With PBE0-D3(BJ)//ωB97X-D3(BJ), we obtain for the capture of a free electron by vapor-phase MgCl(NH2) with dissociation to MgCl⁻ + NH2 (remark: not checked against measurements) a thermochemical threshold energy at 0 K of 1.83 eV. With r2SCAN-D4//ωB97X-D3(BJ), we obtain for the gas-phase dissociative ionization e⁻ + SiH2BrI → SiHBrI + H⁺ + 2 e⁻ (remark: not checked against measurements) a thermochemical threshold energy at 0 K of 17.13 eV. Calculations on the gas-phase ion-pair formation e⁻ + guan → (CH3)2NCNCH(CH3)2⁺ + NiPr⁻ + e⁻ (parent molecule: the neutral radical of the N,N'-diisopropyl-2-dimethylamidoguanidinato ligand) with r2SCAN-D4//ωB97X-D3(BJ) (remark: not checked against measurements) yield a thermochemical threshold energy at 0 K of 8.32 eV. Calculations on the gas-phase dissociative ionization e⁻ + IrMe(CO)3 → IrMe(CO)2⁺ + CO + 2 e⁻ with r2SCAN-D4//ωB97X-D3(BJ) (remark: not checked against measurements) yield a thermochemical threshold energy at 0 K of 10.28 eV. With ωB97M-V//ωB97X-D3(BJ), we obtain for the gas-phase dissociative electron attachment e⁻ + RuO4 → RuO3⁻ + O (remark: not checked against measurements; unsure, as CCSD(T) disagrees) a thermochemical threshold energy at 0 K of 0.09 eV. With ωB97M-V//ωB97X-D3(BJ), we obtain for the gas-phase dissociative ionization e⁻ + GaH2Me → GaH2⁺ + CH3 + 2 e⁻ (remark: not checked against measurements) a thermochemical threshold energy at 0 K of 10.18 eV. With PBE0-D3(BJ)//ωB97X-D3(BJ), we obtain for the gas-phase electron-impact dissociative ionization PbI3 + e⁻ → I⁺ + PbI2 + 2e⁻ (remark: not checked against measurements) a thermochemical threshold energy at 0 K of 11.09 eV. With CCSD(T)//ωB97X-D3(BJ), we obtain for the electron-impact fragmentation of GeHI3 gas into the cation GeHI2⁺ and the atomic anion I⁻ (remark: not checked against measurements) a thermochemical threshold energy at 0 K of 7.11 eV. Calculations on neutral loss of NH2 on electron ionization of gaseous ZrCl(NH2)2 (products: ZrCl(NH2)⁺ + NH2 + 2 e⁻) with r2SCAN-D4//ωB97X-D3(BJ) (remark: not checked against measurements) yield a thermochemical threshold energy at 0 K of 10.94 eV. With ωB97M-V//ωB97X-D3(BJ), we obtain for the gas-phase dissociative ionization e⁻ + WF5(SMe) → WF4(SMe) + F⁺ + 2 e⁻ (remark: not checked against measurements) a thermochemical threshold energy at 0 K of 21.46 eV. Calculations on the gas-phase dissociative electron attachment e⁻ + Htfac → tfac⁻ + H (parent molecule: trifluoroacetylacetone (enol), tfac: the neutral radical of the trifluoroacetylacetonato ligand) with ωB97M-V//ωB97X-D3(BJ) (remark: not checked against measurements) yield a thermochemical threshold energy at 0 K of 0.63 eV. Calculations on the electron-impact fragmentation of TiI3 gas into the cation TiI2⁺ and the atomic anion I⁻ with CCSD(T)//ωB97X-D3(BJ) (remark: not checked against measurements; some of this molecule's thresholds have a large triples correction) yield a thermochemical threshold energy at 0 K of 7.78 eV. Calculations on the gas-phase electron-impact dissociative ionization AuCl(N2) + e⁻ → Cl⁺ + Au(N2) + 2e⁻ with r2SCAN-D4//ωB97X-D3(BJ) (remark: not checked against measurements; a ligand is only loosely held, with no true bond) yield a thermochemical threshold energy at 0 K of 17.52 eV. Calculations on the gas-phase dissociative ionization e⁻ + HfCl2(OEt) → HfCl2⁺ + OEt + 2 e⁻ with r2SCAN-D4//ωB97X-D3(BJ) (remark: not checked against measurements; a structure keeps a stray imaginary mode) yield a thermochemical threshold energy at 0 K of 12.65 eV. With ωB97M-V//ωB97X-D3(BJ), we obtain for the gas-phase electron-impact dissociative ionization ScH2 + e⁻ → H⁺ + ScH + 2e⁻ (remark: not checked against measurements; a ground state's spin is unsure; spin-contaminated) a thermochemical threshold energy at 0 K of 16.19 eV. With PBE0-D3(BJ)//ωB97X-D3(BJ), we obtain for the gas-phase dissociative ionization e⁻ + Ta(NtBu)(OH)3 → Ta(NtBu)(OH)2⁺ + OH + 2 e⁻ (remark: not checked against measurements) a thermochemical threshold energy at 0 K of 12.16 eV. Calculations on the gas-phase dissociative electron attachment e⁻ + Ti(iPr)Cl3 → TiCl3⁻ + iPr with PBE0-D3(BJ)//ωB97X-D3(BJ) (remark: not checked against measurements) yield a thermochemical threshold energy at 0 K of -0.11 eV. Calculations on the gas-phase DEA pathway from V(SH)2 to the fragment anion SH⁻ and its neutral counterpart V(SH) with ωB97M-V//ωB97X-D3(BJ) (remark: not checked against measurements) yield a thermochemical threshold energy at 0 K of 1.16 eV. With r2SCAN-D4//ωB97X-D3(BJ), we obtain for the gas-phase dissociative electron attachment e⁻ + TaCl4(OEt) → TaCl4 + OEt⁻ (remark: not checked against measurements) a thermochemical threshold energy at 0 K of 2.53 eV. Calculations on the gas-phase dissociative ionization e⁻ + SiF3(OEt) → SiF2(OEt)⁺ + F + 2 e⁻ with PBE0-D3(BJ)//ωB97X-D3(BJ) (remark: not checked against measurements) yield a thermochemical threshold energy at 0 K of 14.57 eV. Calculations on gas-phase negative ion formation via e⁻ + SnH2(AsH3) → SnH(AsH3)⁻ + H with ωB97M-V//ωB97X-D3(BJ) (remark: not checked against measurements) yield a thermochemical threshold energy at 0 K of 1.85 eV. Calculations on the gas-phase ion-pair formation e⁻ + Sb(OH)2 → Sb(OH)⁺ + OH⁻ + e⁻ with CCSD(T)//ωB97X-D3(BJ) (remark: not checked against measurements) yield a thermochemical threshold energy at 0 K of 9.59 eV. Calculations on the gas-phase dissociative ionization e⁻ + SiMe(NH2)2 → Si(NH2)2 + CH3⁺ + 2 e⁻ with r2SCAN-D4//ωB97X-D3(BJ) (remark: not checked against measurements) yield a thermochemical threshold energy at 0 K of 11.86 eV. Calculations on the gas-phase dissociative electron attachment e⁻ + BCl(NMe2) → BCl⁻ + NMe2 with B2GP-PLYP-D3(BJ)//ωB97X-D3(BJ) (remark: not checked against measurements) yield a thermochemical threshold energy at 0 K of 3.85 eV.